First-principles data

formation of GeF2(OH)(SiH3) and SiH4 from HF and GeF(OH)(SiH3)2 in aqueous solution, 1 M in pure H2O, no dissociation, no explicit solvent waters
functional: LC-ωPBE-D3(BJ)/SMD//B3LYP-D4
remark: checked against only a few measurements; the continuum hydrates HF too weakly
Gibbs energy of reaction at 25 °C: -58.8 kJ/mol

solution-phase process Si(NH2)3(NHSi(OH)3) + H2O → Si(NH2)4 + Si(OH)4 (solvent: water), 1 M in pure H2O, no dissociation, no explicit solvent waters
functional: PBE0-D3(BJ)/SMD//B3LYP-D4
remark: checked against only a few measurements
Gibbs energy of reaction at 25 °C: -25.2 kJ/mol

reaction H3PO4 + GeH(OH)(SiH3)2 → H2O + P(O)(OH)2(OGeH(SiH3)2) in water, 1 M in pure H2O, no dissociation, no explicit solvent waters
functional: ωB97M-V/SMD//B3LYP-D4
remark: checked against only a few measurements
Gibbs energy of reaction at 25 °C: -16.0 kJ/mol
electronic energy of reaction: -36.4 kJ/mol

the aqueous reaction Si(OH)3(N(CH3)(SiH3)) + H2O → SiH3(NHCH3) + Si(OH)4, undissociated molecules at 1 mol/L in pure water, no explicit solvent
functional: DLPNO-CCSD(T)/CBS//B3LYP-D4 plus ωB97M-V/SMD solvation
remark: checked against only a few measurements
Gibbs energy of reaction at 25 °C: -43.3 kJ/mol

formation of PH3 and Al(OH)3(H2O) from H2O and Al(OH)2(PH2)(H2O) in aqueous solution, 1 M in pure H2O, no dissociation, no explicit solvent waters
functional: ωB97M-V/C-PCM//B3LYP-D4
remark: checked against only a few measurements
Gibbs energy of reaction at 25 °C: -97.5 kJ/mol

formation of Si(ONH2)(SiH3)3 and SiH4 from NH2OH and Si(SiH3)4 in aqueous solution, 1 M in pure H2O, no dissociation, no explicit solvent waters
functional: r2SCAN-D4/SMD//B3LYP-D4
remark: checked against only a few measurements
Gibbs energy of reaction at 25 °C: -35.8 kJ/mol

reaction producing InFCl2(H2O) plus In(OH)3(H2O) from In(OH)2(OInCl2(H2O))(H2O) and HF in aqueous medium, 1 M in pure H2O, no dissociation, no explicit solvent waters
functional: LC-ωPBE-D3(BJ)/SMD//B3LYP-D4
remark: checked against only a few measurements; the continuum hydrates HF too weakly
Gibbs energy of reaction at 25 °C: 8.1 kJ/mol

formation of HCl and SiH2(OH)(OAsH2) from HOCl and SiH2(OH)(AsH2) in aqueous solution, 1 M in pure H2O, no dissociation, no explicit solvent waters
functional: PBE0-D3(BJ)/SMD//B3LYP-D4
remark: checked against only a few measurements
Gibbs energy of reaction at 25 °C: -283.2 kJ/mol